Computed values

Formula, Space group, Theory, Incompressibility [GPa]
AuKCs₃Cl₃, "P4/mmm, no. 123", PBEsol, 14
Hf2NSe, R3m, PBEsol, 177
Ag₄ZrY, "Cmmm, no. 65", PET-OMat-S (machine-learned potential), 86
GaNbTiC, "P3̄m1, no. 164", PET-OMat-S (machine-learned potential), 155
Al₈Pt₃Cu, "Pm3̄m, no. 221", PBEsol, 127
Al₂S₂Te, "I4₁md, no. 109", PET-OMAD-S (machine-learned potential), 30
AgTaCl6, R-3, PBEsol, 17
Ta2Co3Ni, R-3m, HSE06, 257